{"compound": "CoCu", "space_group": "P3m1", "method": "DFT-r2SCAN", "total magnetic moment per atom [μB/atom]": 0.89}
{"compound": "HfZrTi2C2N2", "space_group": "C2/m", "method": "DFT-r2SCAN", "calculated energy gap [eV]": 0.00}
{"compound": "Ga₂TeSe₂", "space_group": "P1, triclinic", "system": "-2.4% biaxial strain in the (001) plane", "method": "DFT-PBEsol", "remark": "doubtful", "electron effective mass m* [m_e]": 0.13}
{"compound": "Mo₂ZrTiSi₄", "space_group": "Pm, monoclinic", "method": "DFT-PBEsol", "average DOS within approximately ±0.2 eV of the Fermi level [states/eV per atom]": 0.701}
{"compound": "BiInTe3", "space_group": "R3m", "method": "HSE06+D3", "electron effective mass m* [m_e]": 0.19}
{"compound": "Ti₃AuIn₂", "space_group": "P4/mmm, tetragonal", "system": "-3% biaxial strain in the (001) plane", "method": "DFT-PBEsol", "remark": "doubtful", "energy relative to the unstrained structure [meV atom⁻¹]": 16.05}
{"compound": "CdCr₂GeO₆", "space_group": "R3, rhombohedral", "method": "DFT-r2SCAN", "calculated energy gap [eV]": 2.13}
{"compound": "PtPdSe₃S", "space_group": "P1̄, triclinic", "system": "P-1 order with 42% unlike pairs", "method": "r2SCAN+D3(BJ)", "energy difference ΔE with respect to the Cm ordered configuration [meV atom⁻¹]": 1.744}
{"compound": "WCr₂PtC", "space_group": "P4/mmm, tetragonal", "system": "+1% biaxial strain in the (001) plane, other dimensions held", "method": "HISS", "average DOS within approximately ±0.4 eV of the Fermi level [states/eV per atom]": 0.310, "spin polarization near the Fermi level [%]": 18.06, "maximum local spin moment [Bohr magnetons]": 2.647}
{"compound": "B2 SrO", "system": "at 10 GPa", "experiment": "SrO (Fm-3m) at ambient pressure: electron mass = 0.77 m_e (polaron, Hall mobility)", "method": "rSCAN", "electron effective mass m* [m_e]": 0.48}
{"compound": "In₃GaP₄O₁₆", "space_group": "C2, monoclinic", "method": "DFT-PBEsol", "cell volume per atom [Å³/atom]": 9.5}
{"compound": "Hg2SiS4", "space_group": "I-42m", "method": "SG4", "electron effective mass m* [m_e]": 0.19}
{"compound": "MnPt₄Pd₃", "space_group": "I4/mmm, tetragonal", "method": "PBEsol+DMFT", "calculated energy gap [eV]": 0.00}
{"compound": "LaLiGa", "space_group": "P6₃/mmc, hexagonal", "method": "DFT-PBEsol", "average DOS within approximately ±0.2 eV of the Fermi level [states/eV per atom]": 0.838}
{"compound": "Mg₆Ni₈ZnCd", "space_group": "Cmmm, orthorhombic", "method": "DFT-r2SCAN", "average DOS within approximately ±0.4 eV of the Fermi level [states/eV per atom]": 0.407}
{"compound": "Ti₃Al", "space_group": "Pm3̄n, cubic", "experiment": "Ti3Al (ε): formation enthalpy = -110 kJ/mol, or -0.286 eV/atom", "method": "DFT (LDA)", "formation energy [eV per atom]": -0.24}